| formula | space group | system | theory | remark | result |
|---|---|---|---|---|---|
| Zr4NiGa | P4/mcc | - | r²SCAN+rVV10 | - | average volume per atom 19.2 Å³ per atom |
| Ru2Ir | P-3m1 | - | DFT (LDA) | - | average volume per atom 13.4 Å³ per atom |
| (110)-oriented RhAsP surface | P21/c | 8.0-Å-thick slab | LAK | doubtful: it includes the strain energy of another functional's geometry | surface energy 1.20 J/m2 |
| (010)-oriented NiCu5Al4 surface | Cm | 4.1-Å-thick slab | WC | - | electronic density of states near the Fermi level (within about 0.2 eV) 0.487 states/eV per atom |
| Cu4Hg2Si2Te3S5 | Pm | - | PET-MAD-S 1.6+D3(BJ) (machine-learned potential) | - | bulk modulus K 64 GPa |
| La2Co3Ir3Rh4 | Imm2 | - | optPBE-vdW | - | magnetic moment per atom 0.33 μB/atom |
| W2Rh3Zn | P4/mmm | - | SOGGA | - | electronic density of states near the Fermi level (within about 0.4 eV) 0.572 states/eV per atom |
| Ag2Cu | P4/mmm | neutral nitrogen interstitial, 24 atoms/cell | DFT-HSE06 | - | electronic density of states near the Fermi level (within about 0.4 eV) 0.247 states/eV per atom |